Computed values

crystal	space group	system	functional	remark	defect formation energy [eV]
S<sub>4</sub>Se<sub>4</sub>Sn<sub>3</sub>Ti	Pm	neutral Va<sub>S</sub> defect (site 1 of 4), 24-atom supercell, referenced to the pure elements	r2SCAN+D3(BJ)	-	1.93
NpAu2Si2	I4/mmm	neutral Au-on-Si antisite, 25-atom cell, from the pure elements	PET-OMat-S (machine-learned potential)	-	0.43
CN<sub>2</sub>Ti<sub>2</sub>V	I4/mmm	neutral Va<sub>V</sub> defect, 30-atom supercell, referenced to the pure elements	OFR2	doubtful: it includes the strain energy of another functional's geometry	3.50
SnGeSi	I-4m2	neutral Si vacancy (next to 4 Ge), 30-atom cell, from the pure elements	PBEsol	-	2.08
HgZn7Se8	Pm	neutral Zn vacancy (site 7 of 7), 32-atom cell, from the pure elements	PBEsol	-	3.09
Ca<sub>3</sub>Cu<sub>4</sub>	R-3	neutral N<sub>i</sub> defect, supercell size: 28 atoms, chemical potential limit: Cu-rich	r2SCAN	doubtful: it includes the strain energy of another functional's geometry	-0.80
AlTi<sub>2</sub>W	Fm-3m	neutral W<sub>Al</sub> defect, 32-atom supercell, referenced to the pure elements	PET-OMat-S (machine-learned potential)	-	1.28
Ca2PdCuP2	P-6m2	neutral O interstitial, 24-atom cell, from the pure elements	PBEsol	-	-2.77
AgC<sub>2</sub>K	P4/mmm	neutral Va<sub>Ag</sub> defect, 32-atom supercell, referenced to the pure elements	r2SCAN+D3(BJ)	-	3.22
Sr3CaAl8	Cm	neutral Al vacancy (site 1 of 4), 36-atom cell, from the pure elements	r2SCAN-L	doubtful: it includes the strain energy of another functional's geometry	1.27
Sc8Se3S4	C2/m	neutral Sc vacancy (next to 3 S and 2 Se), 30-atom cell, from the pure elements	r2SCAN	-	0.99
C<sub>2</sub>LiO<sub>6</sub>Sc	R-3	neutral Va<sub>O</sub> defect, 30-atom supercell, referenced to the pure elements	r2SCAN+D3(BJ)	doubtful: it includes the strain energy of another functional's geometry	4.93